{"formula": "wurtzite-structure AlN with 33.3% of its cation sites occupied by Y", "case": "(0001) film, +3% biaxial strain, one Al32Y16N48 SQS", "xc": "LDA", "remark": "not checked against measurements", "longitudinal bulk acoustic wave velocity along the c axis, open circuit [km/s]": 7.74}